{"compound": "monoclinic C6H8N2O2", "space_group": "P21/c, no. 14", "system": "at 4 GPa", "method": "rVV10", "remark": "without LO-TO splitting", "top zone-centre optical mode [cm-1]": 3124}